Computed values

Q: What does r2SCAN give for the Ta_{i}-V_{Co} associate in cubic CoSi2 (#225) (in a hole beside the vacant site) (remark: not checked against measurements; probably only metastable against splitting into two defects)?
A: The formation energy relative to that of off-center Ta on Co's site is -0.46 eV, the E_f − E_f,min for Ta sites, Co-rich limit bounded by zero native defect formation energy is 1.59 eV, the E_f − E_f,min for Ta sites, Si-rich limit bounded by zero native defect formation energy is 0.65 eV and the formation energy relative to the most stable Ta site, at the midpoint of the chemical potential range is 1.12 eV.